DFT results

Compound & Method & Distance to the nearest W atom (at its lowest site) [Å] & Height above the clean surface's outermost atom (at its lowest site) [Å] & Bader charge (at its lowest site) [e] & Magnitude of its Hirshfeld spin moment (at its lowest site) [μB] \\
\hline
individual Cl atom on the (110) surface of W & r2SCAN+rVV10 & 2.48 & 1.92 & -0.63 & 0.00 \\